Simulation summary

NbMgLi2O2F3 (Imm2) was studied in r²SCAN, where its shear modulus μ equals 68 GPa and its Young's modulus E equals 169 GPa.
Within r²SCAN, Na2B4O7 (I41cd) is found to have a maximum longitudinal piezoelectric stress coefficient of 0.40 C m⁻², a maximum longitudinal piezoelectric strain coefficient of 17.5 pC/N, a largest g33 over all crystal orientations of 276.2 mV m/N, a largest shear component of the piezoelectric tensor dij of 22.3 pC/N, a piezoelectric d coefficient for hydrostatic loading of 0.9 pC/N and a max. k_t² of 3.7 %.
SbNOF6 (P-1) was studied in r2SCAN+rVV10, where its mass per unit volume equals 3.67 g/cc, its E_compound − E_competing phases equals -64 meV/atom and its cohesive energy per atom equals 3.68 eV per atom.
Within r²SCAN, LiTiO2 (Fd-3m) is found to have a net magnetic moment μ of 0.00 μ_B/atom.
Within isotropic Eliashberg theory in PBEsol, ZrNb2C3 (zirconium niobium carbide) (I4/mmm) is found to have a superconducting critical temperature Tc from the isotropic Eliashberg equations of 8.9 K.
orthorhombic FeCaO3 was studied in a learned potential, quasi-harmonic to first order, on a structure that the potential relaxed and DFT didn't, where its αL (directional avg., 300 K, ML potential) equals 12.8 10⁻⁶/K, its mean αL (ML potential, 300–1000 K) equals 14.6 10⁻⁶/K, its mean Grüneisen constant at 300 K using a machine-learned force field equals 1.99, its thermal pressure coefficient αK_T at 300 K (MLIP) equals 6.39 MPa/K, its linear thermal expansion coefficient along the a axis at 300 K from a machine-learning potential equals 5.2 10⁻⁶/K and its coefficient of thermal expansion in the b direction at 300 K calculated with a machine learning interatomic potential equals 15.3 10⁻⁶/K.
TiNbTe3 (titanium niobium telluride) (Cm) (ISPIN = 1) was studied in r2SCAN+D4, where its mass per unit volume equals 6.80 g/cc and its DOS(EF) equals 0.674 per eV per atom.
BiVTeO6 (P-421m) was studied in r²SCAN, where its theoretical energy gap equals 2.78 eV.
ZnTiMoO6 (zinc titanium molybdenum oxide) (R3) was studied in r2SCANh, where its ε_inf equals 4.89, its frequency of the lowest-lying optic mode at the zone centre equals 51 cm⁻¹ and its highest optical phonon frequency for q → 0 including the nonanalytic term equals 902 cm⁻¹.
AsTe2 (C2) was studied in HSE06, where its theoretical minimum direct energy gap equals 0.67 eV.
CS2 (Cmce) was studied in rev-vdW-DF2, where its net magnetic moment μ equals 0.00 μ_B/atom.
NbTi3Fe3KO12 (R3) was studied in r2SCAN+U, where its compression modulus equals 190 GPa.